First-principles data

PBE0 predicts that monoclinic CdMnSe2 (Cm, No. 8) (+0.8% isotropic strain within the (001) plane) has a calculated energy band gap of 2.75 eV.

DFT-PBEsol gives monoclinic Zr2Fe2Cu (C2/c, No. 15) a mean density of states in a window of roughly ±0.2 eV centred on EF of 1.080 states/eV per atom.

vdW-DF2 predicts that rhombohedral HfSeBr2 (R3m, No. 160) has a hole conductivity effective mass (directional harmonic mean) of 2.036 mₑ.

PBEsol+D3(BJ) predicts that monoclinic C7H7NO2S4 (P21/c, No. 14) (at p = 1 GPa) (remark: doubtful) has a hole conductivity effective mass (directional harmonic mean) of 4.619 mₑ.

DFT-PBEsol gives monoclinic Li2HgSiSSe3 (Cm, No. 8) (Cm-ordered, unlike-pair fraction 50%) an atomic volume of 23.2 Å^3/atom.

PET-OMat-S (machine-learned potential) predicts that CuBr3 (R-3m) has an atomic volume of 27.2 Å^3/atom.

MVS predicts that orthorhombic PbTi2SnO6 (Amm2, No. 38) (remark: doubtful) has an electron band mass of 1.35 mₑ.

PET-OMat-S (machine-learned potential) gives orthorhombic Li2GeTe3 (Imm2, No. 44) an atomic volume of 31.1 Å^3/atom.

r2SCAN+rVV10 predicts that monoclinic ScZrFeGe2 (C2/m, No. 12) has a heat of formation of -0.65 eV atom⁻¹.

r2SCAN+rVV10 predicts that monoclinic Ti2Nb4Ni9 (Cm, No. 8) has a mean density of states in a window of roughly ±0.4 eV centred on EF of 0.901 states/eV per atom.

DFT-PBEsol gives rhombohedral Co4Ag3 (R-3m, No. 166) an atomic volume of 13.3 Å^3/atom.

OFR2 predicts that Au7Ge (Fm-3m) (remark: doubtful) has a mean density of states in a window of roughly ±0.2 eV centred on EF of 0.310 states/eV per atom.

optPBE-vdW predicts that CaMg (Pnma) has a heat of formation of -0.05 eV atom⁻¹.

DFT-HSE06 predicts that tetragonal SrO2 (I4/mmm, No. 139) has a lattice parameter along the a axis of 3.547 angstrom, a length of lattice vector c of 6.706 angstrom, a theoretical density of 4.709 g/cc, a mean nearest-neighbor separation of 1.855 angstrom, a shortest O–neighbor distance in the first coordination shell of 1.476 angstrom and a longest O bond length in the first coordination shell of 1.476 angstrom. Experimentally, it has a = 5.03 Å (CaC2 type, larger face-centred tetragonal cell) and a density of 4.71 g/cm³ (tetragonal, X-ray density).

PET-OMAD-S (machine-learned potential) gives Nb3Mo2Ru (Cmmm) (+1.5% biaxial strain in the (001) plane) an atomic volume of 16.3 Å^3/atom.

r2SCAN+D3(BJ) predicts that SiH4 (I-43m) (remark: doubtful: two programs disagree under rVV10) has an atomic volume of 13.2 Å^3/atom.

SCAN gives YVO4 (I41/amd) (+2% biaxial strain in the (100) plane, other dimensions held) an electron band mass of 1.18 mₑ.

PBEsol+SOC predicts that monoclinic DyHO2 (P21/m, No. 11) has a net magnetization of 1.23 Bohr magnetons per atom.

r2SCAN+D3(BJ) gives VPtS2Se2 (Pm) (on the lattice of TaPtS2Se2) a calculated energy band gap of 0.23 eV.

DFT-r2SCAN gives tetragonal Sr2TiPtO6 (P4/mbm, No. 127) an electron band mass of 3.95 mₑ.

MVS gives Sc2MnAgC (P4/mmm) a R(589 nm) of 39.23 %, a real refractive index (589 nm) of 2.513, an absorption index k at 589 nm of 2.050, a real refractive index (193 nm) of 1.587 and an absorption index k at 193 nm of 1.789.

vdW-DF-cx gives CoPt3 (Pm-3m) (+1% biaxial strain in the (110) plane) a mean density of states in a window of roughly ±0.2 eV centred on EF of 1.472 states/eV per atom, an average Fermi velocity of 3.123 10⁵ m/s, a spin polarization around the Fermi energy of -41.84 %, a maximum local spin moment of 1.908 μB, a strain-induced change in total energy of 3.660 meV/atom and a mean in-plane stress (negative in compression) of 4.149 GPa. Experimentally, unstrained CoPt3 (L1_2 ordered, Pm-3m) has an ordered moment of 1.64 μB (for Co, bulk, chemically ordered, polarized neutron scattering).

DFT-r2SCAN predicts that pyrochlore In2Si2O7 (at p = 10 GPa) has an electron band mass of 0.32 mₑ.

DFT-PBEsol gives tetragonal Zr2PdCu (P4/mmm, No. 123) (uniaxial strain ε = +2% along [110]) a calculated energy band gap of 0.00 eV.

optPBE-vdW gives tetragonal Rh5Pd2Zn (I4/mmm, No. 139) (at the lattice parameters of Pt5Pd2Zn) a mean density of states in a window of roughly ±0.2 eV centred on EF of 1.588 states/eV per atom.

HSE12s predicts that orthorhombic YbNiIn2 (Cmcm, No. 63) (uniaxial strain ε = -3% along [010]) has a mean density of states in a window of roughly ±0.2 eV centred on EF of 0.308 states/eV per atom.

r2SCAN+rVV10 gives trigonal VPtSe2Te2 (P-3m1, No. 164) (at the lattice parameters of TaPtSe2Te2) a net magnetization of 0.22 Bohr magnetons per atom.

DFT (LDA) gives tetragonal TaMnCo2 (P4/mmm, No. 123) (FM configuration) a maximum local spin moment of 1.544 μB.

DFT-HSE06 gives tetragonal Pd6InSb (P4/mmm, No. 123) (remark: doubtful: it includes the strain energy of another functional's geometry) a heat of formation of -0.63 eV atom⁻¹.

PBEsol+DMFT gives cubic RuPt (Pm-3m, No. 221) a calculated energy band gap of 0.00 eV.

rev-vdW-DF2 gives trigonal Ge3S4Te2 (P3m1, No. 156) (ε_biax = +1% in the (0001) plane, all other strains zero) a mean density of states in a window of roughly ±0.2 eV centred on EF of 0.483 states/eV per atom, a strain-induced change in total energy of 2.010 meV/atom and a mean in-plane stress (negative in compression) of 1.462 GPa.

DFT (LDA) gives orthorhombic CaHfN2 (Imma, No. 74) (P-1 configuration) a mean density of states in a window of roughly ±0.4 eV centred on EF of 0.120 states/eV per atom.